Calculated properties

terbium mercury selenide Tb₆HgSe₄ [No. 63]
functional: r2SCAN+rVV10
remark: 4f moments left out
net moment: 0.00 μB per atom

cadmium zirconium nitride CdZr₆N₄ [No. 63]
functional: r2SCAN+rVV10
net moment: 0.00 μB per atom

ZnGeO₃ ilmenite
functional: r2SCAN+rVV10
net moment: 0.00 μB per atom

molybdenum beryllium boride Mo₂Be₃B₂ [No. 12]
functional: r2SCAN
net moment: 0.00 μB per atom